DFT results

F-43m ZnS(110) on Fm-3m ScN(100) by r2SCAN+rVV10 with HSE06 band edges => valence offset (film less substrate) -0.950 eV, conduction offset (film less substrate) 1.53 eV
hexagonal Zr2S (P63/mmc, No. 194) by r2SCAN => density 5.81 g/cm³, energy above competing phases 21 meV/atom, cohesive energy 6.01 eV/atom, states at Fermi level 0.36 per eV per atom
rhombohedral ordered Bi2Se1.5S1.5 (R3m, No. 160) by r2SCAN+rVV10 => bulk modulus 35 GPa
hexagonal Cr2AlC(0001)/tetragonal MoO2(101) stack by r2SCAN+rVV10 => work of separation 4.24 J/m², shortest distance across 1.86 Å
Ga(010)/ZrN(001) by r2SCAN+rVV10 => work of separation 1.69 J/m², work of adhesion (at most twice the metal's surface energy) 1.69 J/m², contact angle 73.9 degrees, spacing 2.46 Å
fluorite ThO2(110)/cubic Si(100) stack, coincidence cell 4 by r2SCAN+rVV10 => shortest distance across 1.73 Å
orthorhombic Sc2Se3 (Fddd, No. 70) by a fit to the RPA's screening (on r2SCAN's bands) => inverse range of the screening 1.24 Å⁻¹
Hf3Au electrode on a-HfSiO4 by r2SCAN (remark: a learned potential made the glass) => work function of the parted electrode 3.58 eV, unrelaxed work of separation 2.42 J/m²
tetragonal CuAlS2(101)/monoclinic HgCdO2(100) stack by r2SCAN+rVV10 => work of separation 1.02 J/m², shortest distance across 1.77 Å, interface dipole 1.08 eV
cubic SrS(100)/tetragonal BiOF(001) stack by r2SCAN+rVV10 => work of separation 0.538 J/m², shortest distance across 2.56 Å, interface dipole 0.0392 eV
Fm-3m Cu(100) on P21/c NdPO4(010) by r2SCAN+rVV10 with HSE06 band edges (remark: this method failed a lab check: a barrier's change between two metals on one substrate; 4f levels left out) => electron barrier 3.24 eV, hole barrier 4.27 eV
Zn–InP(110) interface by r2SCAN with HSE06 band edges (remark: this method failed a lab check: a barrier's change between two contacts on one III–V crystal; this method failed a lab check: a barrier's change between two nitrides or other such compounds on Si or Ge) => electron barrier 0.331 eV, hole barrier 1.01 eV
film of orthorhombic PdSe2(001) on cubic Ge(110), coincidence cell 2 by r2SCAN+rVV10 with HSE06 band edges => valence offset (film less substrate) -0.136 eV
Fm-3m Xe(110) on I41/amd HfSiO4(100) by r2SCAN+rVV10 => work of separation 0.227 J/m², shortest distance across 3.43 Å, interface dipole -0.748 eV
cubic InAs(100)/tetragonal Cu2ZnSiTe4(001) stack by r2SCAN+rVV10 => work of separation 1.16 J/m², shortest distance across 2.35 Å, interface dipole 0.486 eV
InGaAs (In content 12.5%)/InAlAs (In content 37.5%) heterostructure (substrate: GaAs(001)) by HSE06 with spin–orbit coupling => electron barrier from the first layer into the second 0.365 eV, hole barrier from the first layer into the second 0.261 eV, computed first layer's gap 1.09 eV, computed second layer's gap 1.72 eV
cubic RbBr(110)/orthorhombic InS(100) stack by r2SCAN+rVV10 => work of separation 0.101 J/m², shortest distance across 3.28 Å, interface dipole -0.274 eV
orthorhombic Cu2SnTe3(010)/stannite Cu2CdGeTe4(110) stack by r2SCAN+rVV10 (remark: this method failed a lab check: work of separation) => work of separation 0.597 J/m²
tetragonal Ta2Ga (I4/mcm, No. 140) by r2SCAN => bulk modulus 204 GPa
Ce(111)/Ta2C(01−12) by r2SCAN+rVV10 => work of separation 3.27 J/m², work of adhesion (at most twice the metal's surface energy) 2.87 J/m², contact angle 0 degrees, spacing 2.11 Å
cubic BaS(100)/tetragonal NaMgAs(001) stack by r2SCAN+rVV10 => work of separation 0.812 J/m², shortest distance across 2.69 Å, interface dipole 0.294 eV
β-(In0.125Ga0.875)2O3/β-AlIn0.5Ga0.5O3 heterostructure (substrate: β-Al0.5In0.5GaO3(010)) by a dielectric-dependent hybrid with spin–orbit coupling => electron barrier from the first layer into the second 0.326 eV, computed first layer's gap 4.71 eV, computed second layer's gap 5.07 eV
amorphous Nd0.8Sc0.2O1.09N0.27 on GaN by dielectric-dependent PBE0 (remark: a learned potential made the glass; 4f levels left out) => computed insulator gap 3.39 eV
tetragonal W2B(101)/hexagonal AlN(11-20) stack by r2SCAN+rVV10 => shortest distance across 1.56 Å, interface dipole 0.830 eV
cubic CdS(110)/orthorhombic SrN6(011) stack by r2SCAN+rVV10 => work of separation 0.575 J/m², shortest distance across 2.37 Å, interface dipole 0.212 eV
rock-salt LiI(100)/cubic YN(100) stack by r2SCAN+rVV10 => work of separation 0.467 J/m², shortest distance across 1.98 Å, interface dipole 0.423 eV
MoTa on amorphous ZrO2 by r2SCAN with HSE06 band edges (remark: a learned potential made the glass; doubtful) => hole barrier 3.96 eV
film of cubic PbSe(100) on cubic Ge(100) by r2SCAN+rVV10 with HSE06 band edges => valence offset (film less substrate) -0.390 eV, conduction offset (film less substrate) -0.750 eV
orthorhombic RbO(011)/orthorhombic V2MoO8(010) stack, coincidence cell 3 by r2SCAN+rVV10 => work of separation 0.984 J/m², shortest distance across 2.70 Å, interface dipole -4.50 eV
bcc Mo(110)/tetragonal CuGaSe2(110) stack, coincidence cell 2 by r2SCAN+rVV10 => shortest distance across 2.52 Å, interface dipole 0.205 eV
fcc Ag(110)/orthorhombic InVO4(112) stack by r2SCAN+rVV10 (remark: this method failed a lab check: work of separation) => work of separation 1.19 J/m²
a-B0.9Hf0.1O1.55 on top of GaN by r2SCAN (remark: a learned potential made the glass) => insulator density 2.39 g/cm³, insulator's optical permittivity 2.15